compound; method; remark; decadic logarithm of the forward rate coefficient in s⁻¹ at 200 °C; decadic logarithm of the forward rate coefficient in s⁻¹ at 300 °C; decadic logarithm of the forward rate coefficient in s⁻¹ at 400 °C; base-10 logarithm of the per-site reverse rate constant in s⁻¹ at 300 °C and unit coverages; log₁₀ of the surface reaction probability per collision from the gas phase at 300 °C
the reaction Al(C2H5)F2* → Al(C2H5)F* + F* on Al-terminated NiAl(100); harmonic transition-state theory on optB88-vdW//rev-vdW-DF2; the same calculation in rev-vdW-DF2 missed its lab check on barriers; 8.8; 9.5; 10.0; 9.4; 0.0